First-principles data

GGA-PBEsol predicts that CoNiGeSi [Pmm2] (remark: without LO-TO splitting) has a highest phonon wavenumber at q = 0 (without LO–TO splitting) of 359 cm⁻¹. r2SCAN meta-GGA gives Ge replacing Al (Ge(Al)) (site 4 of 6) in Al12 Co7 [P-1] (1 in every 24 substituted) a substitution energy E_sub of 0.25 eV. PET-OMAD-S (machine-learned potential) predicts that As2 Sb2 Te3 [Pm] (remark: doubtful: it includes the strain energy of another functional's geometry) has a formation energy of -0.03 eV atom⁻¹. r2SCAN meta-GGA gives Ga substituting for In (site 1 of 3) in Y2PdIn8 [P4/mmm] (1 in 24) an electronic DOS in a window of about ±0.4 eV centered on the Fermi energy of 0.336 states/eV per atom. r²SCAN+SOC gives Cs1 Cu1 F3 (100) [I4/mcm] (12.9-Å-thick slab) (remark: doubtful: it includes the strain energy of another functional's geometry) a surface formation energy of 0.29 J/m². r²SCAN+D3(BJ)-ATM gives a freestanding sheet of F6 Mg1 Mo1 [C2/m] (2 ML) an electron affinity (EA) of 6.05 eV. DFT-LDA predicts that Sb substituting for As (site 2 of 2) in Y8GeAs4S3 [R-3m] (1 in 8) (remark: doubtful: it includes the strain energy of another functional's geometry) has a substitution energy E_sub of 1.24 eV. GGA-PBEsol predicts that MgBe3Cd2Se6 [P1] has a conduction-band effective mass of 0.18 mₑ. HSE06 hybrid DFT gives Ge2 Hf1 O8 Sn1 (100) [Cmmm] (9.7-Å-thick slab) a mean nearest-neighbour (NN) spacing of 1.891 angstrom, a geometric slab thickness excluding atomic radii of 9.117 angstrom and a minimum nearest-neighbour distance of 1.784 angstrom. HSE06 hybrid DFT predicts that Ag1 F1 Pb1 Se1 (100) [P4/nmm] (8.2-Å-thick slab) has an E_vac − E_VBM of 5.29 eV. r2SCAN meta-GGA predicts that Sc replacing Au (Sc(Au)) in Au2 Ti1 [I4/mmm] (1 in every 18 substituted) has a substitution energy E_sub of 0.51 eV. GGA-PBEsol predicts that a neutral Ti vacancy in TiNb2 [I4/mmm] (27-atom cell) has an electronic DOS in a window of about ±0.4 eV centered on the Fermi energy of 1.462 states/eV per atom. GGA-PBEsol gives TiCo5Al4 [P4/mmm] an a of 2.870 angstrom and a cell parameter along the c axis of 14.04 angstrom. GGA-PBEsol predicts that Ag4 Ba3 Sn2 (010) [C2/m] (7.2-Å-thick slab) has a surface formation energy of 0.70 J/m². HSE06 hybrid DFT predicts that the (10-10) surface of AcOH [R-3m] (3.6 Å film) has a computed smallest valence-to-conduction band gap at the same k-point of 3.939 eV. r²SCAN+SOC gives BaAu2SiS3Se [P1] (remark: doubtful: it includes the strain energy of another functional's geometry) a formation energy of -0.97 eV atom⁻¹.